Simulation summary

Calculations on gamma-TiH (space group P4$_2$/mmc, tetragonal) ((001)-plane biaxial strain: +3%) with PBEsol yield a volume of 10.0 Å³ per atom.